DFT results

At the DFT (PBE) level, a (001)-oriented tetragonal Ga2MgSc2 surface in P4/mbm shows a surface energy γ of 1.33 J/m^2.